BaCuSn2 in Cmcm, (001) surface, 9.2 Å film by MS-PBEl (remark: doubtful: it includes the strain energy of another functional's geometry) → surface energy 0.65 J/m2
Ba2SrCaSe3S in P1 by HSE06 → lattice constant a 8.926 Å, lattice constant b 8.927 Å, lattice constant c 8.942 Å, density 4.421 g/cm³, mean distance to the nearest neighbour 3.088 Å, mean distance from Sr to its 6 nearest neighbours 3.106 Å
GaAl4As2Sb3 in I-4m2, (100) surface, 4.2 Å film by r²SCAN → electron affinity 3.85 eV
Ti3MoC4 in R-3m, neutral Ti-on-Mo antisite, 32-atom cell by PBEsol → density of states within about 0.4 eV of the Fermi level 0.270 states/eV per atom
nickel platinum fluoride (Ni₂PtF₈) in No. 12 by GAM (remark: not the ground state; doubtful) → hole mass (harmonic mean over directions) 8.053 m_e
intermetallic Ta₇Nb₉ in No. 221, neutral vacant Nb site (Va(Nb)) (next to 1 Nb and 7 Ta), 32-atom cell by PBEsol → density of states within about 0.4 eV of the Fermi level 1.283 states/eV per atom
TiAl2 in I41/amd, W substituting for Al (next to 8 Al and 4 Ti), 1 in 16 by r2SCAN+rVV10 → density of states within about 0.4 eV of the Fermi level 0.455 states/eV per atom
(110) intermetallic ZrPd₅In₄ surface in No. 123, 9.4 Å film by MS-B86bl → calculated band gap 0.00 eV
intermetallic Ti₂CuAl₃ in No. 166, neutral Ti-on-Cu antisite defect (Ti(Cu)), 48-atom cell, from the pure elements by BEEF-vdW (remark: doubtful: it includes the strain energy of another functional's geometry) → formation energy 1.18 eV
SrAg2In5, (010) film, about 12 Å thick (on the ordered crystal's own axes), with Ga for the outermost In by PBEsol → mean distance to the nearest neighbour 2.826 Å, height between the outermost atoms 10.76 Å, distance from a replaced site to the nearest atom of the rest of the film 2.652 Å
intermetallic Ta₂TiVFe₂ in No. 12 by HISS → density of states within about 0.4 eV of the Fermi level 0.402 states/eV per atom
chalcopyrite copper thiogallate by r²SCAN (remark: doubtful: two programs disagree under PBEsol) → calculated widest gap near the Fermi level 1.259 eV, calculated gap between filled and empty levels 1.259 eV [lab value: band gap 2.4 eV (chalcopyrite, direct)]
MgCd2HgTe4 in Amm2, neutral Mg vacancy, 32-atom cell by PBEsol → calculated widest gap near the Fermi level 0.408 eV, calculated gap between filled and empty levels 0.000 eV
tantalum titanium vanadium carbide (Ta₃Ti₂VC₆) in No. 2, neutral interstitial H atom (Hᵢ), 24-atom cell by PBEsol → density of states within about 0.4 eV of the Fermi level 0.318 states/eV per atom
MnCsO₆At in No. 149 by r²SCAN → largest spin moment on one atom 2.732 μB
(100) Ga₅N₂P₂As surface in No. 44, 7.3 Å film by HISS → calculated band gap 1.53 eV
L10 IrV, Fe on the Ir site (Fe(Ir)), 1 in 16 by r²SCAN → substitution energy 1.69 eV
Ga₂Na₂O₂SSe in No. 6, Li on the Na site (Li(Na)) (4-fold site), 1 in 8 by r²SCAN → lattice constant a 5.595 Å, lattice constant b 3.717 Å, lattice constant c 7.297 Å, mean distance from the doped site to its 2 nearest neighbours 1.982 Å, change in volume per atom -0.742 %
RbGeVCl₆ in No. 149 by HSE06 → calculated gap between filled and empty levels 2.125 eV, largest spin moment on one atom 1.844 μB
(100) AlGa₄P₄As surface in No. 119, 7.8 Å film by HSE06 → surface energy 0.82 J/m2
yttrium cobalt tin germanide (YCo₄Sn₂Ge₄) in No. 121 by rev-vdW-DF2 → density of states within about 0.4 eV of the Fermi level 0.509 states/eV per atom
Sn3Si11C2 in P3m1, P substituting for Si (site 10 of 11), 2.27% P by PBEsol (remark: doubtful: the cells may differ in a second way, such as a distortion that only some of them made, so their differences needn't come from the stated change) → density of states within about 0.4 eV of the Fermi level 0.175 states/eV per atom
TiW4Si10 in I4/mmm by r²SCAN → formation energy -0.33 eV/atom
(100) intermetallic TaCo₂Al₅ surface in No. 139, 7.8 Å film by HSE06 (remark: doubtful: it includes the strain energy of another functional's geometry) → surface energy 2.42 J/m2
beta-dinickel diphosphate, neutral vacant O site (Va(O)) (site 3 of 3), 33-atom cell, from the pure elements by PBEsol (remark: not the ground state) → formation energy 3.89 eV
(110) dipalladium silicide surface in No. 225, 12.0 Å film by HSE06 → calculated band gap 0.00 eV [lab value: bulk Pd2Si (P-62m): band gap 0 eV (a metal, no gap)]
Pb8SSe6Te in Cmmm, Cl substituting for Se (site 2 of 2), 1 in 12 by AM05 (remark: doubtful: it includes the strain energy of another functional's geometry) → substitution energy -0.33 eV
lithium tantalum niobium oxide (Li₂TaNbO₆) in No. 25, P on the O site (P(O)) (next to 1 Nb), 1 in 18 by HSE06 (remark: doubtful: a missing or small moment may come from starting with too little spin, or none) → calculated widest gap near the Fermi level 0.866 eV, calculated gap between filled and empty levels 0.000 eV, net spin moment of the cell 0.000 μB, largest spin moment on one atom 0.000 μB
Nb₃SBr₇ in No. 156 by HSE12s → calculated band gap 1.60 eV
hafnium niobium titanium carbide (Hf₄Nb₂TiC₇) in No. 44, neutral vacant Hf site (Va(Hf)) (site 1 of 4), 28-atom cell by r2SCAN+SOC → density of states within about 0.4 eV of the Fermi level 0.226 states/eV per atom
intermetallic Mg₂Zr₅ScRu₄ in No. 139 by r²SCAN → density of states within about 0.4 eV of the Fermi level 0.538 states/eV per atom, energy of mixing from MgSc3Ru2 and MgZr3Ru2 in the P4/mmm structure -0.514 meV/atom
Ge₃Se₄ in No. 12 by r2SCAN+SOC → density of states within about 0.2 eV of the Fermi level 0.344 states/eV per atom